Q: What does HSE06 give for As on Ge's site next to a vacancy of Ge in diamond-cubic Ge in Fd-3m (at the measured lattice, charge 0, spin 1/2, about Cs symmetry, nucleus: Ge with 3 Ge at 2.47 to 2.55 Å, 3.52 Å from the atom with the most spin, mean of 2 alike) (remark: probably depends on the cell's size; sensitive to the k-mesh; the isotropic part lacks core polarization)?
A: The isotropic ⁷³Ge hyperfine coupling a is -34.1 MHz and the axial ⁷³Ge hyperfine coupling b (A∥ = a + 2b) is -1.93 MHz.